First-principles data

Crystal	Symmetry	Case	Theory	Remark	ΔE_sub [eV]
SnSi3Ge4	P1, No. 1	carbon substitutional on germanium (site 1 of 4), 1 in every 16 substituted	PET-OMAD-S (machine-learned potential)	-	1.55
MnS	Fm-3m	Fe substituting for Mn, 1 in 16	PBEsol	not the ground state	0.63
GeSi3	Pmm2	In substituting for Si (site 2 of 3), under +1% of biaxial strain in the (100) plane ({110} on the underlying cubic axes), 1 in 24	PET-OMAD-S (machine-learned potential)	-	0.91
WMoSeTe3	P3m1	I substituting for Te (site 2 of 3), 1 in 12	SevenNet-0 (machine-learned potential)	doubtful: it includes the strain energy of another functional's geometry	0.31
YScAl2N4	R-3m, No. 166	oxygen substitutional on nitrogen (next to 3 Al and 3 Y), 1 in every 16 substituted	PBEsol	-	-2.72
Zn3S2Se	P3m1, No. 156	cadmium substitutional on zinc (site 6 of 6), 1 in every 18 substituted	r2SCAN	-	0.55
GaAl2BSb4	P3m1, No. 156	germanium substitutional on aluminum (site 1 of 2), 1 in every 8 substituted	PBEsol	-	0.87
Sr2HfZrO6	I4/m	N substituting for O (6-fold site), 1 in 24	PBEsol	-	5.66
ScAl	R-3m, No. 166	iron substitutional on aluminum, (111)-oriented, in-plane biaxial strain of +4.5%, 1 of 16 sites doped	PBEsol	-	0.80
GaAlAsSb	R3m, No. 160	zinc substitutional on aluminum, 1 in every 7 substituted	PBE	doubtful: it includes the strain energy of another functional's geometry	0.50
Ba3SrMo4O16	P1, No. 1	fluorine substitutional on oxygen (site 16 of 16), 1 in every 32 substituted	PBEsol	-	0.48
B1 hafnium monocarbide	-	zirconium substitutional on hafnium, 1 in every 16 substituted	MACE-MPA-0 (machine-learned potential)	-	0.35